Simulation summary

Compound & Space group & System & Theory & Remark & γ_surf [J/m^2] \\
\hline
scheelite-type SrCrO4 & - & (101)-oriented surface, nonmagnetic calculation & r²SCAN & - & 0.57 \\
MnFe3Ga & P21/m & (112)-oriented surface & r²SCAN & - & 1.96 \\
In7Ge2P7 & R3m & (21-31)-oriented surface & r2SCAN+rVV10 & - & 0.94 \\
Sr4La5C18 & P4/mmm & (001)-oriented surface & r²SCAN & - & 0.64 \\
Tc6GeSi & P4/mmm & (103) surface & PBEsol & - & 2.53 \\
BaAgP3 & P212121 & (001)-oriented surface & r²SCAN & - & 0.46 \\
SiB2C4SOClF27 & P1 & (12-1)-oriented surface & r2SCAN+D4 & - & 0.06 \\
K2TlAsTe3 & P213 & (110)-oriented surface & r2SCAN+rVV10 & - & 0.30 \\
LiSr6Mg23 & Fm-3m & (210)-oriented surface & r²SCAN & perhaps lowered by a distortion & 0.65 \\
Y2InSi2 & P4/mbm & (201)-oriented surface & r²SCAN & - & 1.01 \\
CdInGaSnP4 & P222 & (011) surface & r2SCAN+rVV10 & - & 1.04 \\
MgGa2GeSb4 & I-4 & (102)-oriented surface & r²SCAN & - & 0.52 \\
Cu2AlBSe4 & I-4 & (102)-oriented surface & r²SCAN & - & 0.45 \\
Ag3Au3In & Imm2 & (110) surface & r²SCAN & - & 0.73 \\
Sc2NbC2Se & P-3m1 & (01-12) surface & r²SCAN & - & 0.94 \\
Ti8NbGa2SbH3 & P4/mmm & (100)-oriented surface & r²SCAN & - & 1.70 \\